Simulation summary

formula & system & functional & remark & result \\
\hline
bare non-crystalline InGaZnO₄ & surface Zn atom (bonded to 3 O, and to C of the adsorbate; 1.0 Å below the adsorbate-free surface's top heavy atom) beside intact adsorbed AlEt3, at a coverage of 0.86/nm² & r2SCAN ΔSCF on r2SCAN+rVV10 geometries & its lab check passed, but had no case like this; one small patch, and a learned potential made the glass; at best metastable, as a reacted form is lower & ΔBE(Zn 2p3/2) vs. the substrate peak 0.67 eV; initial-state term of ΔEB(Zn 2p3/2) relative to the substrate line 0.72 eV; final-state contribution to the Zn 2p3/2 core-level shift relative to the substrate peak -0.05 eV \\
clean (101̄0) surface of wurtzite ZnO & surface Zn atom (bonded to 3 O, and to Cl of the adsorbate; level with the adsorbate-free surface's top heavy atom; one of 2 alike) beside the adsorbed product of the step MoO2Cl2 → MoO2Cl* + Cl*, at a coverage of 0.75/nm² & HSE06 ΔSCF on r2SCAN+rVV10 geometries & its lab check passed, but had no case like this; the product may have lower forms & ΔBE(Zn 2p3/2) vs. the substrate peak 0.91 eV \\